Computed values

| formula | symmetry | functional | excess of the least direct gap over the band gap by DD-r2SCANH [eV] |
|---|---|---|---|
| Tl2HfSe3 | P2_1/m | DD-r2SCANH with spin-orbit coupling | 0.20 |